DFT results

the transition state of the gas-phase ligand exchange ZrCl4 + GeH4 → ZrHCl3 + GeH3Cl (singlet path) was studied in ωB97X-D3(BJ), where its Ge-Cl distance (forming bond) equals 2.36 Å and its Ge-Cl Mayer bond order (forming bond) equals 0.62.
Within ωB97X-D3(BJ), the transition state of the gas-phase ligand metathesis of SnCl2 with GeH4 yielding SnHCl and GeH3Cl (along the singlet reaction coordinate) is found to have a Ge-Cl distance (forming bond) of 2.45 Å and a Ge-Cl Mayer bond order (forming bond) of 0.51.
the exchange reaction GeH2Cl2(g) + BH3(g) → GeH3Cl(g) + BH2Cl(g) was studied in ωB97X-D3(BJ), where its Ge-Cl distance (reacting bond in the first reactant) equals 2.14 Å, its Ge-Cl Mayer bond order (reacting bond in the first reactant) equals 1.05, its Hirshfeld charge on the Ge in the first reactant equals 0.38 e, its B-H distance (reacting bond in the second reactant) equals 1.20 Å, its B-H Mayer bond order (reacting bond in the second reactant) equals 0.98 and its Hirshfeld charge on the B in the second reactant equals 0.18 e.
Within ωB97X-D3(BJ), the transition state of the gas-phase ligand exchange WOCl4 + GeH4 → WH(O)Cl3 + GeH3Cl (singlet path) is found to have a Ge-Cl distance (forming bond) of 2.55 Å and a Ge-Cl Mayer bond order (forming bond) of 0.44.